| Formula | Symmetry | Method | Result |
|---|---|---|---|
| C13H18BF4NO2 | P2_1 | r²SCAN+rVV10 | mean electron effective mass 3.20 electron masses |
| YScH2Cl4 | P-6m2 | r²SCAN+rVV10 | nearest neighbours (Sc–H) 2.08 Å; nearest neighbours (Y–H) 2.08 Å; nearest neighbours (Sc–Cl) 2.66 Å; nearest neighbours (Y–Cl) 2.75 Å |
| La2Cu3GaSn4 | P-4m2 | DFT-r2SCAN | nearest neighbours (Cu–Sn) 2.52 Å; nearest neighbours (Ga–Sn) 2.70 Å; nearest neighbours (La–Sn) 3.41 Å |
| Ca2(PO4)Br | Pbcm | DFT-HSE06 | calculated band gap 5.9 eV |
| TiNbNi | Fmmm | DFT-r2SCAN | width of hyperbolic range 0.00 eV; mean interband ε2 from 800 to 2500 nm 64 |
| Fr2NaAsBr6 | Fm-3m | DFT-HSE06 | calculated least direct gap 3.43 eV; calculated band gap with spin-orbit coupling 3.14 eV; calculated least direct gap with spin-orbit coupling 3.36 eV |
| Er2(C2O4)(HPO3)2·4H2O | P-1 | DFT-r2SCAN | distance to the next valence band 0.04 eV |
| LaMn3Si2 | C2/m | DFT-r2SCAN | net magnetic moment 0.0 μB per atom |
| Zr12In3Bi | Pmmm | DFT-r2SCAN | net spin moment (with spin-orbit coupling) 2.30 μB per formula unit |
| Au2F5 | P-1 | DFT-r2SCAN | mean Bader basin volume (Au) 18.1 Å³; mean Bader basin volume (F) 13.9 Å³ |
| Ca2Au3ZnSi4 | P-4m2 | DFT-r2SCAN | mean Bader charge (Ca) 1.44 e; mean Bader charge (Au) -1.31 e; mean Bader charge (Zn) 0.21 e; mean Bader charge (Si) 0.21 e |
| FeV2Se5 | Cmcm | DFT-HSE06 | calculated band gap 0.0 eV |